Computed values

compound, case, method, result
the gas-phase protolysis Ru(OH)2F3 + H2O → Ru(OH)3F2 + HF, -, ωB97X-D3(BJ), "length of the reacting Ru–F bond in the first reactant 1.92 Å; Mayer's bond order for the reacting ruthenium-fluorine bond in the first-listed reactant 0.73; Ru Hirshfeld charge (first reactant) 0.90 e; H–O bond length (reacting bond, second reactant) 0.96 Å; MBO(H–O) for the reacting bond in the second reactant 1.00"
the transition state of the gas-phase ligand exchange RuH(O)F3 + SiH4 → RuH2(O)F2 + SiH3F, singlet path, ωB97X-D3(BJ), d(Ru–F) of the breaking bond 1.97 Å; Mayer bond order of the breaking Ru–F bond 0.56; d(Si–H) of the breaking bond 1.58 Å; Mayer bond order of the breaking Si–H bond 0.53; d(Ru–H) of the forming bond 1.82 Å; Mayer bond order of the forming Ru-H bond 0.40
"RuOF4 + SiHCl3 → RuO(SiCl3)F3 + HF (silylation, gas phase)", -, ωB97X-D3(BJ), "length of the reacting Ru–F bond in the first reactant 1.83 Å; Mayer's bond order for the reacting ruthenium-fluorine bond in the first-listed reactant 0.83; Ru Hirshfeld charge (first reactant) 1.00 e; H–Si bond length (reacting bond, second reactant) 1.47 Å; MBO(H–Si) for the reacting bond in the second reactant 0.94"
product complex for the gas-phase abstraction reaction RuF5 + CH3 → RuF4 + CH3F, quintet, ωB97X-D3(BJ), Ru-F bond length (bond that breaks during the reaction) 2.35 Å; MBO(Ru–F) for the bond broken during the reaction 0.18; C-F internuclear distance for the bond formed in going from reactants to products 1.43 Å; C-F Mayer bond order (bond formed by the reaction) 0.75
vapor-phase ligand metathesis of RuOF4 with AlH(CH3)2 giving RuH(O)F3 and Al(CH3)2F, -, ωB97X-D3(BJ), "length of the reacting Ru–F bond in the first reactant 1.83 Å; Mayer's bond order for the reacting ruthenium-fluorine bond in the first-listed reactant 0.83; Ru Hirshfeld charge (first reactant) 1.00 e; Al–H bond length (reacting bond, second reactant) 1.59 Å; MBO(Al–H) for the reacting bond in the second reactant 0.94; Hirshfeld (stockholder) charge of aluminum in the second reactant 0.55 e"
product complex (PC) for the ligand exchange RuHF4(g) + SiH4(g) → RuH2F3(g) + SiH3F(g), quartet PES, ωB97X-V, Ru-F bond length (bond that breaks during the reaction) 2.21 Å; MBO(Ru–F) for the bond broken during the reaction 0.21; Si-H bond length (bond that breaks during the reaction) 3.51 Å; MBO(Si–H) for the bond broken during the reaction 0.00; Ru-H internuclear distance for the bond formed in going from reactants to products 1.66 Å; Ru-H Mayer bond order (bond formed by the reaction) 0.82
saddle point for the gas-phase RuOF4 + H2O2 → RuO(OOH)F3 + HF protonolysis reaction, on the S = 0 spin surface, ωB97X-D3(BJ), d(Ru–F) of the breaking bond 2.10 Å; Mayer bond order of the breaking Ru–F bond 0.49; d(H–O) of the breaking bond 1.16 Å; Mayer bond order of the breaking H–O bond 0.54; d(Ru–O) of the forming bond 2.03 Å; Mayer bond order of the forming Ru-O bond 0.73
transition structure for formation of RuOClF3 and TiCl3F via gas-phase ligand exchange of RuOF4 with TiCl4, on the S = 0 spin surface, ωB97X-D3(BJ), d(Ru–F) of the breaking bond 1.93 Å; Mayer bond order of the breaking Ru–F bond 0.56; d(Ti–Cl) of the breaking bond 2.27 Å; Mayer bond order of the breaking Ti–Cl bond 0.87; d(Ru–Cl) of the forming bond 2.90 Å; Mayer bond order of the forming Ru-Cl bond 0.32